First-principles data

Formula, Space group, Functional, Result
monoclinic Li4Ba2Ca2Sb3As, #8, HSE06 hybrid DFT, average bond length from As to its 3 closest atoms 2.716 Å; average bond length from Sb to its 3 closest atoms 2.792 Å
monoclinic Al2B4As3P3, #8, HSE06 hybrid DFT, average bond length from As to its 3 closest atoms 2.161 Å; average bond length from P to its 3 closest atoms 2.086 Å
monoclinic Ca2Au2AsP, #12, DFT (PBEsol), average bond length from As to its 3 closest atoms 2.550 Å; average bond length from P to its 3 closest atoms 2.428 Å
orthorhombic Cs4Zn4As3P, #44, HSE06 hybrid DFT, average bond length from As to its 3 closest atoms 2.465 Å